## cubic CuIrSc₂ [#225], +0.8% biaxial strain in the (110) plane
LDA results
calculated band gap: 0.0 eV

## monoclinic GaIn₃Ca₂Te₈ [#6]
HSEsol results
calculated band gap: 1.3 eV

## triclinic Mn₂AsPSe₈ [#2]
HSEsol results
calculated band gap: 0.0 eV

## tetragonal Ga₂S₂Te [#109]
MS2 results
calculated band gap: 2.5 eV